Simulation summary

Compound; Space group; System; Functional; Result
Pt4S3Se5; P3m1; +1% biaxial strain in the (0001) plane; DFT (LDA); electronic density of states near the Fermi level (within about 0.4 eV) 0.246 states/eV per atom
half-Heusler YPdSb; F-43m; -3.6% biaxial strain in the (001) plane, other dimensions held; optB86b-vdW; "strain energy E_s 46.24 meV/atom; mean in-plane normal stress in the tension-positive convention -9.556 GPa"